Simulation summary

HSE06 on r2SCAN+rVV10 geometries run on isolated slab with 8 metal-atom layers built from bulk ferroelectric Pca21 ZrO2 in the (101) orientation, polar direction c, 37 Å² surface cell with 2 F⁻ attached to the positive face and 2 O exchanged for F on the negative face (remark: not checked against measurements; the bare film is only metastable) finished: ionization potential change ΔI compared with the bare slab (bulk valence band top to vacuum level, both faces averaged) = -0.06 eV
r2SCAN+rVV10 run on t-Hf0.5Zr0.5O2 (110) slab in vacuum (P42/nmc, 6 cation layers), orientation given in the axes of a 3.6 × 3.6 × 5.2 Å cell, Hf planes alternating with Zr planes, 1 NH3 per surface, in-plane cell area 26 Å² (remark: not checked against measurements; the bare film is only metastable; it may have no barrier to the lower form; sensitive to the arrangement of H; only metastable) finished: ionization potential change ΔI compared with the bare slab (bulk valence band top to vacuum level, both faces averaged) = -1.46 eV
HSE06 on r2SCAN+rVV10 geometries run on isolated slab with 6 metal-atom layers built from bulk ferroelectric Pca21 HfO2 in the (010) orientation, polar c axis, coverage of 2 H2O per 26 Å² on each face (remark: not checked against measurements; the bare film is only metastable; sensitive to the arrangement of H) finished: ionization potential change ΔI compared with the bare slab (bulk valence band top to vacuum level, both faces averaged) = -0.54 eV